Within r2SCAN meta-GGA, the (01-12) surface of PtSi64 (space group R-3m) is found to have a surface energy γ of 1.54 J/m^2.